non-crystalline GeSe, reaction Ge-Se + CH3OH → Ge-OCH3 + H-Se of one molecule with one Ge-Se bond, single reaction site picked for a low TS: breaking bond 2.36 Å, first shell of attacked Ge 4 Se, first shell of leaving Se 2 Ge, angle at leaving atom 97° / r2SCAN on r2SCAN+rVV10 geometries (remark: not checked against measurements; a learned potential made the glass) / encounter complex energy relative to the infinitely separated molecule and glass: -0.39 eV
a-Si:H with C_H = 10 at.% (simulation cell: H12Si108), reaction Si-Si + CH3OH → Si-OCH3 + H-Si of one molecule with one Si-Si bond, at one representative 2.38 Å bond, attacked Si coordinated to 4 Si, leaving Si coordinated to 4 Si at 96°, 110° and 131° to that bond / r2SCAN on r2SCAN+rVV10 geometries (remark: not checked against measurements; a learned potential made the glass; some cells of the glass have a lower form) / encounter complex energy relative to the infinitely separated molecule and glass: 0.25 eV